Calculated properties

CuSiO₃·H₂O dioptase by DFT-LDA (remark: in its own antiferromagnetic order) => net spin moment 0.00 μB per atom